First-principles data

According to r2SCAN meta-GGA, HfScAcBaO₆ (space group I4̄, No. 82) has a ρ of 8.00 g/cm3 and a cohesion energy of 7.02 eV atom⁻¹.
At the HSE06 hybrid DFT level, Hg₂SO₄ (space group P2/c, No. 13) shows a theoretical band gap of 3.12 eV.
At the r2SCAN meta-GGA level, BiLaBa₂O₆ (space group Fm3̄m, No. 225) (remark: the crystal is unstable) shows an O₂ release energy of 2.94 eV per molecule.
According to r2SCAN meta-GGA, Fe₂W Laves phase has a modulus of rigidity of 119 GPa and an E of 305 GPa.